Calculated properties

compound, symmetry, theory, result
Ba3SrAu, Pm-3m, r2SCAN, states at Fermi level with spin-orbit coupling 0.72 per eV per atom
La₂Ir₂Ag, "Immm, #71", r2SCAN, states at Fermi level with spin-orbit coupling 0.64 per eV per atom
SrIr₃Ge₂, "P6/mmm, #191", r2SCAN, states at Fermi level with spin-orbit coupling 0.37 per eV per atom
TiPt₂Zn₂Ga, "Pmc2₁, #26", r2SCAN, states at Fermi level with spin-orbit coupling 0.31 per eV per atom
Co₂Ni₂Pt₅, "C2/m, #12", r2SCAN, states at Fermi level with spin-orbit coupling 0.84 per eV per atom; cohesive energy with spin-orbit coupling 5.00 eV/atom
ZrAgAu₆, "C2/m, #12", r2SCAN, states at Fermi level with spin-orbit coupling 0.38 per eV per atom
SbAs₂, "C2/m, #12", r2SCAN+rVV10, states at Fermi level with spin-orbit coupling 0.14 per eV per atom
ThTe₂Cl₂, "C2/m, #12", r2SCAN+rVV10, states at Fermi level with spin-orbit coupling 0.20 per eV per atom